r2SCAN+U predicts that Na₃Ag₃CoCl₈ in No. 166 has a maximum sphere-projected spin moment of 2.70 Bohr magnetons. r2SCAN+rVV10 gives Li₂Tl₂NpSe₄ in No. 12 a maximum sphere-projected spin moment of 3.07 Bohr magnetons. r2SCAN+U predicts that LaCoB₃O₇ in No. 67 has a maximum sphere-projected spin moment of 2.56 Bohr magnetons and an altermagnetic stabilisation energy, min E_other − min EAM of -0.9 meV per magnetic atom. r2SCAN+rVV10 gives K₂TcI₂Cl₄ in No. 12 a maximum sphere-projected spin moment of 2.08 Bohr magnetons. DFT-r2SCAN predicts that MnRh4Zn2Ge in P4/mmm has a maximum sphere-projected spin moment of 3.94 Bohr magnetons. DFT-r2SCAN predicts that Sc₂FeSnSi in No. 12 has a maximum sphere-projected spin moment of 2.18 Bohr magnetons. r2SCAN+U predicts that BiCrTeO₆ in No. 163 has a maximum sphere-projected spin moment of 2.42 Bohr magnetons. DFT-r2SCAN predicts that VCo6Ga5 in Cmmm has a maximum sphere-projected spin moment of 1.04 Bohr magnetons.